[HSE06] theta-aluminium oxide [C2/m], nitrogen incorporated on the oxygen sublattice next to an aluminum vacancy defect, defect charge -3, electron spin 1/2, Al site with 4 bonds to O averaging 1.77 Å plus O site with 3 bonds to Al averaging 1.83 Å, symmetry close to Cs: net unpaired spin on all aluminum atoms combined = 0.00 electrons, net unpaired spin on all nitrogen atoms combined = 0.90 electrons, net unpaired spin on all oxygen atoms combined = 0.10 electrons
[r2SCAN on HSE06 geometries] wurtzite aluminum nitride, sulfur incorporated on the nitrogen sublattice, Q = 0, S = 1/2, point group ~Cs: net unpaired spin on all aluminum atoms combined = 0.63 electrons, net unpaired spin on all nitrogen atoms combined = 0.37 electrons, net unpaired spin on all sulfur atoms combined = 0.00 electrons